## Ca2La4Sn2CN in I4/mmm
r2SCAN results
frequency of the lowest Γ-point optical mode (negative values denote imaginary frequencies): 37.09 1/cm

## ordered Si0.25Ge0.75O2 in P-4, no. 81, (001) in-plane biaxial strain of -1.2%
HSE06 results
frequency of the lowest Γ-point optical mode (negative values denote imaginary frequencies): 41.79 1/cm

## magnesium zinc oxide MgZn2O3 in P3m1, no. 156, (0001) in-plane biaxial strain of +3%
PBEsol results
frequency of the lowest Γ-point optical mode (negative values denote imaginary frequencies): 80.17 1/cm
mean phonon thermal conductivity κph at a temperature of 300 K: 29.04 W m⁻¹ K⁻¹
κph(300 K) perpendicular to the c axis: 32.27 W m⁻¹ K⁻¹
c-axis component of the lattice thermal conductivity tensor at 300 K: 22.56 W m⁻¹ K⁻¹
mean phonon thermal conductivity κph at 300 K, excluding phonon-isotope scattering: 30.80 W m⁻¹ K⁻¹

## In4AlSb5 in R3m
PET-OMAD-S (machine-learned potential) results
frequency of the lowest Γ-point optical mode (negative values denote imaginary frequencies): 26.79 1/cm
mean phonon thermal conductivity κph at a temperature of 300 K: 8.957 W m⁻¹ K⁻¹
κph(300 K) perpendicular to the c axis: 9.945 W m⁻¹ K⁻¹
c-axis component of the lattice thermal conductivity tensor at 300 K: 6.980 W m⁻¹ K⁻¹
mean phonon thermal conductivity κph at 300 K, excluding phonon-isotope scattering: 9.004 W m⁻¹ K⁻¹

## FeNi3Al4 intermetallic in P4/mmm, no. 123, ε_biax = +2.4% in the (100) plane, all other strains zero
HSE06 results
frequency of the lowest Γ-point optical mode (negative values denote imaginary frequencies): 115.8 1/cm

## ordered FrCl0.25Br0.75 in Pm-3m, no. 221
optB88-vdW results
frequency of the lowest Γ-point optical mode (negative values denote imaginary frequencies): 14.53 1/cm

## hafnium zirconium titanium oxide HfZr2TiO8 in I-42m, no. 121, (001) in-plane biaxial strain of -1%
PBEsol results
frequency of the lowest Γ-point optical mode (negative values denote imaginary frequencies): 104.2 1/cm

## Li2VI3F in Immm, no. 71
r2SCAN results
frequency of the lowest Γ-point optical mode (negative values denote imaginary frequencies): -170.6 1/cm

## AgCuIn2Bi2 intermetallic in F222, no. 22
r2SCAN results
frequency of the lowest Γ-point optical mode (negative values denote imaginary frequencies): 25.51 1/cm

## stannite copper cadmium tin sulfide in I-42m, no. 121, 3 GPa
PET-MAD-S 1.6 (machine-learned potential) results
frequency of the lowest Γ-point optical mode (negative values denote imaginary frequencies): 55.83 1/cm

## AuPt2Zn intermetallic in I-4m2, no. 119, (001) in-plane biaxial strain of -1%
MACE-MPA-0 (machine-learned potential) results
frequency of the lowest Γ-point optical mode (negative values denote imaginary frequencies): 69.08 1/cm

## titanium gallium nitride Ti2GaN in R-3m, no. 166, under +2.25% shear between [1-100] and [0001]
PET-OMat-S (machine-learned potential) results
frequency of the lowest Γ-point optical mode (negative values denote imaginary frequencies): 123.6 1/cm

## In5NP4 in R3m, no. 160, uniaxially strained by +3% along [0001], zero transverse strain
SevenNet-0 (machine-learned potential) results
frequency of the lowest Γ-point optical mode (negative values denote imaginary frequencies): 35.03 1/cm

## CrMo2Ir6Zn3 intermetallic in Cmmm, no. 65
PBEsol results
frequency of the lowest Γ-point optical mode (negative values denote imaginary frequencies): 102.9 1/cm

## B4NAs3 in Pmm2, no. 25
PBEsol results
frequency of the lowest Γ-point optical mode (negative values denote imaginary frequencies): -203.4 1/cm

## barium ruthenium copper nitride Ba2RuCuN in P4/mmm, no. 123
HSEsol results
frequency of the lowest Γ-point optical mode (negative values denote imaginary frequencies): 29.45 1/cm

## NbZrS2Te2 in Cm, no. 8
rVV10 results
frequency of the lowest Γ-point optical mode (negative values denote imaginary frequencies): 78.60 1/cm

## Y2Co2Cu intermetallic in Immm, no. 71
HSEsol results
remark: doubtful
frequency of the lowest Γ-point optical mode (negative values denote imaginary frequencies): -638.5 1/cm

## NiAs-type barium oxide in P63/mmc, no. 194, +1.2% [1-100] uniaxial strain
B3LYP results
frequency of the lowest Γ-point optical mode (negative values denote imaginary frequencies): 72.51 1/cm

## T-yttrium niobate, (001) in-plane biaxial strain of +0.8%
PBEsol results
frequency of the lowest Γ-point optical mode (negative values denote imaginary frequencies): 106.6 1/cm
average ε∞: 4.846
orientationally averaged refractive index in the long-wavelength limit: 2.201
ne − no: -0.074

## lanthanum ruthenium nickel phosphide LaRuNiP2 in I-4m2, no. 119
HSE06 results
frequency of the lowest Γ-point optical mode (negative values denote imaginary frequencies): 95.80 1/cm

## δ-GaSe in P63mc, +2% uniaxial strain along [11-20], other dimensions held
rVV10 results
frequency of the lowest Γ-point optical mode (negative values denote imaginary frequencies): 11.40 1/cm

## LiY2AuO2Te2 in P-4m2, +0.8% uniaxial strain along [100]
PBEsol results
frequency of the lowest Γ-point optical mode (negative values denote imaginary frequencies): 37.79 1/cm

## IrPd3 in Pm-3m
vdW-DF-cx results
frequency of the lowest Γ-point optical mode (negative values denote imaginary frequencies): 145.7 1/cm

## SnPb2CGe2 in I-4m2
HSE06 results
frequency of the lowest Γ-point optical mode (negative values denote imaginary frequencies): 41.01 1/cm

## potassium iron fluoride KFeF6 in R-3m, no. 166
r2SCAN results
frequency of the lowest Γ-point optical mode (negative values denote imaginary frequencies): -39.49 1/cm

## NiCu2Sn4 in C2/m, -1% uniaxial strain along [001]
PBEsol results
frequency of the lowest Γ-point optical mode (negative values denote imaginary frequencies): 74.24 1/cm

## magnesium zinc lead bromide MgZnPb2Br8 in C2/m, no. 12
rVV10 results
frequency of the lowest Γ-point optical mode (negative values denote imaginary frequencies): 28.11 1/cm

## W2CuAl intermetallic in Pmmm, no. 47
PBEsol results
frequency of the lowest Γ-point optical mode (negative values denote imaginary frequencies): -36.86 1/cm

## barium bismuth oxide Ba3Bi4O9 in R32, no. 155
r2SCAN results
frequency of the lowest Γ-point optical mode (negative values denote imaginary frequencies): 16.27 1/cm
average ε∞: 5.131
orientationally averaged refractive index in the long-wavelength limit: 2.265
ne − no: -0.126

## AlB2-type CaSi2 in P6/mmm, at 10 GPa
HSE06 results
frequency of the lowest Γ-point optical mode (negative values denote imaginary frequencies): 57.88 1/cm

## ZnLaAg2 in R-3m
PET-OMAD-S (machine-learned potential) results
frequency of the lowest Γ-point optical mode (negative values denote imaginary frequencies): 50.31 1/cm